Computed values

formula, case, theory, remark, energy relative to N on the surface [eV]
N absorbed interstitially just under the (110) surface of Mo, "N adlayer at 10.7 at./nm² (6 at./cell), most weakly held atom buried at its energetically preferred site 2.15–4.3 Å down, rest of the layer still on the surface", rev-vdW-DF2, "this method missed its lab check on pure metals; a whole plane shifted sideways, so it may depend on the slab's size", 0.36